| crystal | space group | functional | remark | formation energy from the elements [eV per atom] |
|---|---|---|---|---|
| MgMnRh2 | R-3m | DFT-PBEsol | - | -0.3 |
| tetragonal ScNbMn2 | P4/mmm, #123 | SevenNet-0 (machine-learned potential) | - | -0.1 |
| hexagonal TaCrGe | P-62m, #189 | MS-B86bl | doubtful: it includes the strain energy of another functional's geometry | -0.2 |
| monoclinic SnZnSSe | P2/m, #10 | hybrid DFT (HSE06) | doubtful: it includes the strain energy of another functional's geometry | -0.4 |
| tetragonal Hg2GeTe4 | I-4, #82 | GAM | - | -0.1 |
| tetragonal EuMgBi2 | I4/mmm, #139 | hybrid DFT (HSE06) | - | -0.7 |
| orthorhombic Co6RuNi | Pmm2, #25 | DFT-PBEsol | - | 0.1 |
| orthorhombic YNi2Ga2 | Fddd, #70 | BEEF-vdW | - | -0.5 |
| tetragonal MnRh2Al | P4/mmm, #123 | DFT (LDA) | - | -0.6 |
| MgCu2I4 | I-42m | hybrid DFT (HSE06) | - | -0.8 |
| trigonal V3MoAl2C2 | P3m1, #156 | PET-OMat-S (machine-learned potential) | - | -0.5 |
| trigonal WVSi3C5 | P3m1, #156 | DFT (r2SCAN) | - | 0.0 |